Simulation summary

C3Mo2Si3Y4 (space group C2/c, No. 15) by DFT (r2SCAN) → average Bader volume of Y 14.6 Å3, average Bader volume of Mo 14.9 Å3, average Bader volume of Si 23.3 Å3, average Bader volume of C 14.3 Å3